Compound, Method, log₁₀(p/cm⁻³), Thermodynamic supersaturation [eV]
"GaAs doped to 10^15.4 cm⁻³ with beryllium, grown at 600 °C in 10^−1 bar of hydrogen with the anion chemical potential a fraction 0.5 of the way from the anion-poor to the anion-rich limit, and subsequently annealed at 450 °C", r2SCAN, 15.40, -1.45